Co3Ga2Al2 in R-3m, no. 166 by DFT-r2SCAN => mean energy of a set of vacancies 0.77 eV
CoGaAl in Pnma by DFT-r2SCAN => mean energy of a set of vacancies 1.75 eV
ScNi2Si2 in I4/mmm, no. 139 by DFT-r2SCAN => mean energy of a set of vacancies 1.78 eV
ScHfSb in P4/nmm by r2SCAN+rVV10 => mean energy of a set of vacancies 1.87 eV
LiBi in P4/mmm by r2SCAN+rVV10 => mean energy of a set of vacancies 0.50 eV
ZrMnGe in P-62m by DFT-r2SCAN => mean energy of a set of vacancies 2.21 eV
Ti3Fe2Si3 in P63/mcm, no. 193 by DFT-r2SCAN => mean energy of a set of vacancies 1.76 eV
NdPt3Cu2 in P6/mmm, no. 191 by DFT-r2SCAN => mean energy of a set of vacancies 1.45 eV
NdU2Ni9 in R-3m, no. 166 by DFT-r2SCAN => mean energy of a set of vacancies 0.78 eV
PdAu7 in Fm-3m, no. 225 by DFT-r2SCAN => mean energy of a set of vacancies 0.54 eV
La2Ni4ZnSb3 in P-4m2, no. 115 by DFT-r2SCAN => mean energy of a set of vacancies 1.22 eV
YNiAl2 in Cmcm, no. 63 by DFT-PBEsol => mean energy of a set of vacancies 2.15 eV